At the rVV10 level, C11H17NSe3 [#1] (remark: doubtful) shows a hole effective mass (harmonic mean over directions) of 5.155 m0.
At the MS0 level, Sr10N4SeS3 [#1] (-1% (010) biaxial strain) shows a hole effective mass (harmonic mean over directions) of 2.116 m0.
At the WC level, alpha-AgGaO2 [R-3m] (+1.6% uniaxial strain along [0001], other dimensions held) (remark: doubtful) shows a hole effective mass (harmonic mean over directions) of 0.703 m0.
According to DFT-LDA, PbH3BrClF [#62] (4 GPa) has a hole effective mass (harmonic mean over directions) of 0.866 m0.
According to DFT (PBEsol), BaTa2As2O11 [#166] (shear strain of +1.5% between the [1-100] and [11-20] directions) (remark: doubtful) has a hole effective mass (harmonic mean over directions) of 1.547 m0.
According to DFT (PBEsol), Hg3Mg5S7Se [#156] has a hole effective mass (harmonic mean over directions) of 0.349 m0.
According to TM, NaMgAsO4 [#82] (remark: doubtful) has a hole effective mass (harmonic mean over directions) of 5.306 m0.
According to N12, Na2SnBrI3 [#107] has a hole effective mass (harmonic mean over directions) of 0.160 m0.
According to rev-vdW-DF2, ZnAs2Te [#160] (-0.5% (0001) biaxial strain) has a hole effective mass (harmonic mean over directions) of 0.221 m0, a strain energy per atom of 0.454 meV atom⁻¹ and an average in-plane normal stress (+ tensile, − compressive) of -0.518 GPa.
According to r²SCAN+rVV10, PbBiSbTe4 [P21/m] has a hole effective mass (harmonic mean over directions) of 0.172 m0.
According to AK13, BaAl2O4 [#182] ([0001] axis strained by +2.4%, remaining dimensions unchanged) (remark: doubtful) has a hole effective mass (harmonic mean over directions) of 2.495 m0.
According to r2SCAN meta-GGA, In7Te10 [R32] (at 1.5 GPa) has a hole effective mass (harmonic mean over directions) of 2.072 m0.